DFT results

Calculations on ordered AlSb₀.₅P₀.₅ [#122] with AFQMC on cohesion (against r²SCAN+rVV10) yield a correction by AFQMC to the cohesive energy of -0.03 eV per atom.

With AFQMC on cohesion (against r²SCAN), we obtain for GeSi₂O₆ [#15] a correction by AFQMC to the cohesive energy of 0.00 eV per atom.

With AFQMC on cohesion (against r²SCAN), we obtain for K2LiBO3 [C2] a correction by AFQMC to the cohesive energy of -0.02 eV per atom.

With AFQMC on cohesion (against r²SCAN), we obtain for Li₅PS [#194] a correction by AFQMC to the cohesive energy of 0.05 eV per atom.

With AFQMC on cohesion (against r²SCAN), we obtain for Ca₃(PO₄)₂ [#166] a correction by AFQMC to the cohesive energy of -0.08 eV per atom.

Calculations on Y₂O₂Se [#164] with AFQMC on cohesion (against r²SCAN) yield a correction by AFQMC to the cohesive energy of 0.11 eV per atom.

With AFQMC on cohesion (against r²SCAN+rVV10), we obtain for BaSn₂Cl₆ [#162] a correction by AFQMC to the cohesive energy of -0.02 eV per atom.

Calculations on Ca₄NH₅ [#71] with AFQMC on cohesion (against r²SCAN+rVV10) yield a correction by AFQMC to the cohesive energy of -0.22 eV per atom.

Calculations on Si with AFQMC on cohesion (against r²SCAN) yield a correction by AFQMC to the cohesive energy of 0.09 eV per atom.

Calculations on LiAsTeO₆ [#163] with AFQMC on cohesion (against r²SCAN) yield a correction by AFQMC to the cohesive energy of 0.01 eV per atom.

Calculations on Cs₃TlF₆ [#139] with AFQMC on cohesion (against r²SCAN) yield a correction by AFQMC to the cohesive energy of -0.01 eV per atom.

Calculations on 1T-GeS₂ [#164] with AFQMC on cohesion (against r²SCAN+rVV10) yield a correction by AFQMC to the cohesive energy of -0.07 eV per atom.

Calculations on CuZn₂GaTe₄ [#121] with AFQMC on cohesion (against r²SCAN) yield a correction by AFQMC to the cohesive energy of 0.03 eV per atom.

With AFQMC on cohesion (against r²SCAN), we obtain for Li₂CaGeSe₄ [#121] a correction by AFQMC to the cohesive energy of 0.06 eV per atom.

Calculations on monoclinic AlNbO4 [C2/m] with AFQMC on cohesion (against r²SCAN) yield a correction by AFQMC to the cohesive energy of 0.00 eV per atom.